First-principles data

the reaction CH3C(O)2CHC(C)O* → CH3C(O)O* + CHC(C)O* on Ir(100) was studied in RPBE//rev-vdW-DF2 (remark: not checked against measurements), where its ΔE$_{r}$ (each adsorbed species calculated separately) equals -1.12 eV.
Within HISS, an O vacancy near the interface of amorphous Al2O3 on β-Ga2O3(-201) (3.1 Å into the amorphous Al2O3 from interface 1) (remark: one site in one model; one charge is only metastable; a lower structure may be missing; the same calculation in HSE06 missed its lab check) is found to have a (+2/+1) CTL referenced to the VBM of β-Ga$_{2}$O$_{3}$ of 6.03 eV and a (+2/0) CTL referenced to the VBM of β-Ga$_{2}$O$_{3}$ of 5.60 eV.